First-principles data

formula & space group & functional & result \\
\hline
intermetallic AuAgPd2In2 & P3m1 & PBEsol+SOC & density of states within about 0.2 eV of the Fermi level 0.398 states/eV per atom \\
molybdenum iron germanide MoFe2Ge & Ama2 & mBEEF & magnetic moment 1.26 μB per atom \\
Sc4AsTe3 & Cmmm & PET-OMAD-S (machine-learned potential) & bulk modulus 72 GPa \\
intermetallic Ba5Mg & C2/m & DFT (PBEsol) & bulk modulus 10 GPa \\